Crystal & Symmetry & System & Functional & Remark & Result \\
\hline
WTaNb & Imma & - & HSE06 & - & calculated band gap E$_g$ 0.00 eV \\
AlV$_3$C$_2$ & P6$_3$/mmc & - & HSE06 & - & volume per atom 10.6 Å³/atom \\
Pb$_3$SeTe$_2$ & Immm & - & rev-vdW-DF2 & - & volume per atom 34.2 Å³/atom \\
CuIrTi$_4$ & P4/mmm & - & PET-OMat-S (machine-learned potential) & - & lowest optical phonon frequency at Γ (imaginary shown as negative) 98.54 cm-1 \\
Cr$_6$Ta$_3$ZrHf$_2$ & Cmmm & - & PET-OMat-S (machine-learned potential) & - & volume per atom 16.0 Å³/atom \\
Pt5Pd & Cmmm & - & HSE06 & - & formation energy -0.02 eV atom⁻¹ \\
Sc3RuLiAg & I4/mmm & - & optB88-vdW & doubtful: it includes the strain energy of another functional's geometry & enthalpy of mixing ΔH$_{mix}$ from the P4/mmm end members Sc$_3$RuAg$_2$ and Sc$_3$RuLi$_2$ -36.08 meV atom⁻¹ \\
cristobalite-type PNO & I2$_1$2$_1$2$_1$ & +1.6% uniaxial strain along [100], other dimensions held & PBEsol & - & lowest optical phonon frequency at Γ (imaginary shown as negative) 208.1 cm-1; mean clamped-ion dielectric constant 3.210; mean long-wavelength refractive index 1.792 \\